Computed values

Al2In3N5 (R3m) by r²SCAN => formation energy per atom -0.6 eV per atom
TaGd2O5 (P21/c) by r²SCAN => formation energy per atom -3.4 eV per atom